Simulation summary

HF adsorbate on the Al/Rh-terminated RhAl(110) facet by detailed balance with unit sticking on optB88-vdW//rev-vdW-DF2 (remark: the same calculation in rev-vdW-DF2 missed its lab check on binding energies) => lg(k_des/s⁻¹) at T = 200 °C 11.2, lg(k_des/s⁻¹) at T = 300 °C 11.5, lg(k_des/s⁻¹) at T = 400 °C 11.8